Calculations on Li$_{2}$NiO$_{3}$ [C2/m, No. 12] with r2SCAN+U yield a theoretical density of 4.24 g/cm3 and an E$_{compound}$ − E$_{competing}$ phases of -43 meV atom⁻¹. With r2SCAN+rVV10, we obtain for α-NaO$_{3}$V(110) [C2/c, No. 15] a valence band maximum below the vacuum level of 7.19 eV.